{"formula": "ScInSi2O7", "sg": "C2", "case": "neutral indium self-interstitial, 33-atom simulation cell", "xc": "DFT-r2SCAN", "maximum atomic displacement in the host lattice [Å]": 0.745}
{"formula": "SnPb2CGe2", "sg": "P3m1", "case": "neutral tin monovacancy, 24-atom simulation cell", "xc": "DFT-PBE", "maximum atomic displacement in the host lattice [Å]": 2.636}
{"formula": "lithium indium oxide (LiInO2)", "sg": "P4/nmm", "case": "neutral lithium self-interstitial, 32-atom supercell, +1.5% in-plane biaxial strain, (001)-oriented in the ordered crystal's frame", "xc": "PBE+D3(BJ)", "maximum atomic displacement in the host lattice [Å]": 0.160}
{"formula": "Al3InN4", "sg": "P-43m", "case": "neutral O interstitial, 32-atom cell", "xc": "DFT-PBE", "maximum atomic displacement in the host lattice [Å]": 0.671}
{"formula": "Ti2HfCN2", "sg": "I4/mmm", "case": "neutral nitrogen self-interstitial, 30-atom simulation cell", "xc": "DFT-PBE", "maximum atomic displacement in the host lattice [Å]": 0.664}
{"formula": "theta-tantalum mononitride", "case": "neutral nitrogen self-interstitial, 36-atom simulation cell", "xc": "DFT-PBEsol", "maximum atomic displacement in the host lattice [Å]": 0.629}
{"formula": "BiSbAs2O10", "sg": "P-1", "case": "neutral oxygen monovacancy (site 2 of 5), 28-atom simulation cell", "xc": "DFT-PBE", "maximum atomic displacement in the host lattice [Å]": 0.210}
{"formula": "wurtzite cadmium telluride", "sg": "P63mc", "case": "neutral interstitial copper, 36-atom simulation cell", "xc": "DFT-PBEsol", "maximum atomic displacement in the host lattice [Å]": 0.076}
{"formula": "WMoTeSe3", "sg": "Cm", "case": "neutral O interstitial, 24-atom cell", "xc": "rVV10", "maximum atomic displacement in the host lattice [Å]": 1.229}
{"formula": "NaGaO2", "sg": "R-3m", "case": "neutral H interstitial, 28-atom cell", "xc": "DFT-PBEsol", "maximum atomic displacement in the host lattice [Å]": 0.333}
{"formula": "ZrVF6", "sg": "I4/mmm", "case": "neutral fluorine self-interstitial, 32-atom simulation cell", "xc": "DFT-r2SCAN", "maximum atomic displacement in the host lattice [Å]": 0.476}
{"formula": "ordered Mg0.25Zn0.75O", "sg": "Pm-3m", "case": "neutral interstitial lithium, 32-atom simulation cell", "xc": "DFT-r2SCAN", "maximum atomic displacement in the host lattice [Å]": 0.319}
{"formula": "niobium disilicide (NbSi2)", "sg": "P3212", "case": "neutral interstitial oxygen, 27-atom simulation cell", "xc": "DFT-PBEsol", "maximum atomic displacement in the host lattice [Å]": 0.432}
{"formula": "Ba2ZrNbO6", "sg": "P4/mmm", "case": "neutral interstitial lithium, 30-atom simulation cell", "xc": "DFT-PBE", "maximum atomic displacement in the host lattice [Å]": 0.325}
{"formula": "Na4BaS2Br2", "sg": "P4/mmm", "case": "neutral H interstitial, 36-atom cell", "xc": "DFT-PBEsol", "maximum atomic displacement in the host lattice [Å]": 0.472}
{"formula": "palladium silicide (Pd2Si)", "sg": "I4/mmm", "case": "neutral silicon self-interstitial, +1.5% biaxial strain in the (001) plane, 24-atom supercell", "xc": "DFT-PBEsol", "maximum atomic displacement in the host lattice [Å]": 0.059}
{"formula": "NbWSSe3", "sg": "P3m1", "case": "neutral tungsten self-interstitial, 24-atom simulation cell", "xc": "PBE+D3(BJ)", "maximum atomic displacement in the host lattice [Å]": 0.163}
{"formula": "sodium iodide (NaI)", "sg": "Fm-3m", "case": "neutral interstitial fluorine, 32-atom simulation cell", "xc": "DFT-PBEsol", "maximum atomic displacement in the host lattice [Å]": 0.528}
{"formula": "magnesium metasilicate (MgSiO3)", "sg": "C2/m", "case": "neutral interstitial fluorine, 30-atom simulation cell", "xc": "DFT-PBEsol", "maximum atomic displacement in the host lattice [Å]": 0.625}
{"formula": "ordered Sc0.5In0.5N", "sg": "P4/mmm", "case": "neutral interstitial oxygen, 32-atom simulation cell", "xc": "DFT-PBEsol", "maximum atomic displacement in the host lattice [Å]": 0.519}
{"formula": "CsInMoWO8", "sg": "P3m1", "case": "neutral cesium self-interstitial, 36-atom simulation cell", "xc": "DFT-PBE", "maximum atomic displacement in the host lattice [Å]": 0.773}
{"formula": "CoAl2", "sg": "P-3m1", "case": "neutral interstitial hydrogen, 27-atom simulation cell", "xc": "DFT-PBE", "maximum atomic displacement in the host lattice [Å]": 0.038}
{"formula": "rock-salt cadmium selenide", "case": "neutral interstitial hydrogen, 32-atom simulation cell", "xc": "DFT-PBE", "maximum atomic displacement in the host lattice [Å]": 0.237}
{"formula": "LaGa2", "sg": "P6/mmm", "case": "neutral interstitial nitrogen, 24-atom simulation cell", "xc": "DFT-PBEsol", "maximum atomic displacement in the host lattice [Å]": 0.250}